Computed values

We ran r2SCAN+U on CsNiCr2O8 [P-1] and found that its site-averaged Ni spin moment (incl. induced contributions) is 1 μ_B.